DFT results

A C atom (in C3H9Si; bonded to 3 H and Si; one of 3 alike) of the adsorbed product of the step N-H* + SiMe3(NMe2) → N-SiMe3* + HNMe2 on aminated (001) surface of monoclinic HfO2 with 3.8 bridging NH2 and 3.8 bridging OH groups per nm² (coverage 0.95 per nm²) was studied in r2SCAN ΔSCF on r2SCAN+rVV10 geometries (remark: not checked against measurements; the surface is metastable, as it has a lower form; the product may have lower forms), where its C 1s BE shift (initial-state only, vs. C bound to 3 H and Si in TMSDMA gas) equals -0.21 eV.